First-principles data

We ran PET-OMat-S (machine-learned potential) on MgZnCd₆S₃Se₅ in Cm, #8 and found that its transverse sound velocity v_t of the polycrystalline aggregate is 1.892 km/s and its Debye characteristic temperature from elastic data is 210.2 K.

When a Bi atom occupying a Te lattice site in 1T-titanium ditelluride in P3̄m1, #164 (25% Bi-doped, under -1.6% (0001) epitaxial strain) is calculated with rev-vdW-DF2, the electronic DOS in a window of about ±0.4 eV centered on the Fermi energy is 0.568 states/eV per atom.